crystal  system  functional  remark  result
atomic H adsorbed on α-cristobalite SiO2(101) with 4.9 Cl per nm²  coverage of 0.61 × 10¹⁴ cm⁻²  rev-vdW-DF2//r²SCAN+rVV10  not checked against measurements  electronic adsorption energy ΔE_ads, exothermic negative -0.07 eV; adsorption energy referenced to half a gas-phase H2 molecule 2.36 eV
CoCp2 adsorbed on fluorinated monoclinic HfO2(001), with 7.6 bridging F per nm²  coverage 0.95 per nm², intact  HSE06-D3//r²SCAN+rVV10  not checked against measurements; one of several forms of this termination; the surface is metastable, as it has a lower form  electronic adsorption energy ΔE_ads, exothermic negative -1.03 eV
H2O* on Si-terminated PtSi(011) (setting with b < a < c)  -  RPBE//rev-vdW-DF2  the same calculation in rev-vdW-DF2 missed its lab check  adsorbate binding energy (negative = attractive) -0.16 eV
NH3 adsorbed on Cl-terminated Si(111), with one Cl on each top Si atom  0.87 intact molecules per nm²  HSE06-D3//r²SCAN+rVV10  not checked against measurements  electronic adsorption energy ΔE_ads, exothermic negative -0.13 eV